Ca₃VN₃(001) surface (Cmcm, no. 63), Ca₃VN₃ termination above Ca₃VN₃, from the bulk band edges | HSE06 | electron affinity: 1.87 eV
beta-calcium pentafluoroaluminate(011) surface, F termination above 2 F and Al, from the bulk band edges | HSE06 | electron affinity: 0.56 eV